DFT results

| Formula | Case | Theory | Remark | Result |
|---|---|---|---|---|
| F/TiN(111) (1 ML, adsorbed at the next-layer N sites) | reaction F* + Hf(NMe2)4 → NMe2* + HfF(NMe2)3 (Hf(NMe2)4 = tetrakis(dimethylamido)hafnium), 0.93 nm² supercell | rev-vdW-DF2//r2SCAN+rVV10 | not checked against measurements; the gaseous product is hardly bound there; the product isn't quite the equation's | reaction energy to the adsorbed products, relative to the separated reactants 1.10 eV |
| alpha-cristobalite SiO2(101) with 4.9 surface OCH3 sites/nm² | reaction Ru(tmm)(CO)3 → Ru(tmm)(CO)2* + CO (Ru(tmm)(CO)3 = tricarbonyl(trimethylenemethane)ruthenium), 1.63 nm² supercell | HSE06-D3(BJ)//r2SCAN+rVV10 | not checked against measurements | reaction energy to the adsorbed products, relative to the separated reactants 1.01 eV; reaction energy from the separated reactants to the separated products 1.13 eV; product desorption energy 0.12 eV |
| a-HfO2 (6.7 OH nm⁻²) bearing O-Ru(dmpd)* from O-H* + Ru(dmpd)2 → O-Ru(dmpd)* + Hdmpd | reaction Ru(dmpd)* + H2 → RuH* + Hdmpd, 1.19 nm² supercell | HSE06-D3(BJ)//r2SCAN+rVV10 | not checked against measurements; a structure isn't fully relaxed; one patch of a glass that a learned potential made; the precursor's own reaction is doubtful; the reference surface relaxed to a lower form | reaction energy from the separated reactants to the separated products 3.11 eV; product desorption energy 3.30 eV |
| clean Pt(111) surface | reaction Ru(acac)3 → C15H20O6Ru* + H* (by C-H scission; Ru(acac)3 = tris(acetylacetonato)ruthenium), 1.67 nm² supercell | r2SCAN+rVV10 | not checked against measurements | reaction energy to the adsorbed products, relative to the separated reactants -3.21 eV |
| (110)-oriented Mo with a (2×1) superstructure of O in threefold hollows (one O per two surface Mo atoms) | reaction [C4H9S]* + Ru(tmm)(CO)3 → [C4H9S]Ru(tmm)(CO)2* + CO (Ru(tmm)(CO)3 = tricarbonyl(trimethylenemethane)ruthenium) at a full inhibitor layer of butanethiol (bound by BuSH → C4H9S* + ½ H2; 5.0 per nm²), less one molecule per cell,, 1.82 nm² supercell | optB88-vdW//r2SCAN+rVV10 | not checked against measurements; the reference layer relaxed to a lower form | reaction energy to the adsorbed products, relative to the separated reactants 1.17 eV; reaction energy from the separated reactants to the separated products 1.10 eV |
| model native oxide of W: a-WO3, 4.1 OH nm⁻² | reaction O-H* + MoCl5 → O-MoCl4* + HCl at a full inhibitor layer of 3-hexyne (bound by hexyne + H* → C6H11*; 2.7 per nm²), less one molecule per cell,, 1.46 nm² supercell | optB88-vdW//r2SCAN+rVV10 | not checked against measurements; one patch of a glass that a learned potential made | reaction energy from the separated reactants to the separated products 0.24 eV |
| clean Ru(0001) surface | reaction [C6H5S]* + HfCp(NMe2)3 → NMe2* + [C6H5S]Hf(C5H5)(NMe2)2* (HfCp(NMe2)3 = (cyclopentadienyl)tris(dimethylamido)hafnium) at a full inhibitor layer of benzenethiol (bound by PhSH → C6H5S* + ½ H2; 1.9 per nm²), 1.57 nm² supercell | optB88-vdW//r2SCAN+rVV10 | not checked against measurements | reaction energy to the adsorbed products, relative to the separated reactants 0.05 eV |
| (110)-oriented W with a (2×1) superstructure of O in threefold hollows (one O per two surface W atoms) | reaction Ru(EtCp)2 → C14H17Ru* + H* (by C-H scission, on the surface's metal atoms; Ru(EtCp)2 = bis(ethylcyclopentadienyl)ruthenium), 1.13 nm² supercell | rev-vdW-DF2//r2SCAN+rVV10 | not checked against measurements | reaction energy to the adsorbed products, relative to the separated reactants -1.13 eV |
| a-InGaZnO4 with an OH site density of 6.9 sites/nm² | reaction Hf(OtBu)4 → Hf(OtBu)3* + OtBu* (with one of the surface's OH pulled off it and onto the Hf in the product's settled form; Hf(OtBu)4 = tetrakis(tert-butoxo)hafnium), 2.33 nm² supercell | rev-vdW-DF2//r2SCAN+rVV10 | not checked against measurements; one patch of a glass that a learned potential made; the slab has a lower form | E(adsorbed products) − E(separated reactants), with the surface annealed -1.41 eV |
| distorted cubic TaN(100), bare | reaction C4H10O3P* + H2O → BuPO3H2 + OH* at a full inhibitor layer of butylphosphonic acid (bound by BuPO3H2 → PC4H10O3* + ½ H2; 5.2 per nm²), 1.54 nm² supercell | rev-vdW-DF2//r2SCAN+rVV10 | r2SCAN+rVV10 missed its lab check on layers' densities and losses; other bonds change too; the ideal slab's distortion is peculiar to this cell; the reference surface relaxed to a lower form | reaction energy to the adsorbed products, relative to the separated reactants 0.14 eV |
| clean Cu(111) surface | reaction C4H11O3Si* + H2O → Si(nBu)(OH)3 + OH* at a full inhibitor layer of butyltrihydroxysilane (bound by Si(nBu)(OH)3 → SiC4H11O3* + ½ H2; 5.4 per nm²), 1.48 nm² supercell | RPBE//r2SCAN+rVV10 | r2SCAN+rVV10 missed its lab check on layers' densities and losses | reaction energy to the adsorbed products, relative to the separated reactants 0.74 eV; reaction energy from the separated reactants to the separated products -1.00 eV; product desorption energy -1.74 eV |
| a-Al2O3 with an OH site density of 7.2 sites/nm² | reaction MoCl5 → MoCl4* + Cl* at a full inhibitor layer of (dimethylamino)dimethyl(3,3,3-trifluoropropyl)silane (bound by SiMe2(C2H4CF3)(NMe2) + H* → SiC5H10F3* + C2H7N; 1.8 per nm²), 1.11 nm² supercell | r2SCAN+rVV10 | not checked against measurements; a product has no bond to the surface, and might desorb; a surface atom is drawn up, over an unknown barrier; one patch of a glass that a learned potential made; other bonds change too; the slab has a lower form | reaction energy to the adsorbed products, relative to the separated reactants -1.62 eV |
| amorphous MoO3 with 4.1 OH per nm² (a model of molybdenum's native oxide), carrying the product of Ru(chd)(CO)3 → Ru(chd)(CO)2* + CO | reaction Ru(chd)(CO)2* + H2 → Ru(chd)(CO)(H2)* + CO, 1.46 nm² supercell | r2SCAN+rVV10 | not checked against measurements; one patch of a glass that a learned potential made; the precursor's own reaction is doubtful | reaction energy from the separated reactants to the separated products 1.25 eV |
| Si(110) covered by a monolayer of hydrogen (one atom bound to each uppermost Si) | reaction Si-H* + MoOCl4 → Si-(MoOCl4·H)*, 1.25 nm² supercell | r2SCAN+rVV10 | not checked against measurements | reaction energy to the adsorbed products, relative to the separated reactants -0.26 eV |
| a-Si3N4 with 4.3 NH2/nm² and 4.3 NH/nm² | reaction N-H* + CCTBA → N-Co2(CO)6(C6H10·H)* (with further changes of bonds; CCTBA = dicobalt hexacarbonyl tert-butylacetylene), 1.16 nm² supercell | ωB97M-V//r2SCAN+rVV10 | not checked against measurements; its edge-sharing tetrahedra may be unusually reactive; its electronic state is in doubt; one patch of a glass that a learned potential made; other bonds change too; the slab has a lower form | reaction energy to the adsorbed products, relative to the separated reactants -0.12 eV |
| hydroxylated monoclinic ZrO2(-111), with 4.5 bridging OH per nm², carrying the product of Mo(C6H6)2 → Mo(C6H6)* + C6H6 | reaction Mo(C6H6)* + H2 → Mo(H2)* + C6H6 (with the co-reactant's H-H bond parted), 1.33 nm² cell | optB88-vdW//r2SCAN+rVV10 | not checked against measurements; the precursor's own reaction is doubtful | reaction energy from the separated reactants to the separated products 2.07 eV; ΔEr for non-interacting reactants going to non-interacting products, with the surface annealed 1.86 eV |